Computed values

[vdW-DF-cx] Y5Pb3 (space group P63/mcm): magnetic moment per atom = 0.0 Bohr magnetons per atom